Computed values

r²SCAN+rVV10 predicts that HF-loaded (4.0 per nm²) AlN(0001) with 75 % F coverage relative to top-layer Al (cell area 1.00 nm²) (remark: a rebuilt layer, which a real surface needn't reach; from a provisional projection; the polar slab has an unscreened field) has a mean ICOHP of the intact back bonds to F before the modification (lifted surface Al bonded to 3 F of the added atoms) of -2.87 eV and a mean ICOHP of the intact back bonds to F after the modification (lifted surface Al bonded to 3 F of the added atoms) of -4.62 eV.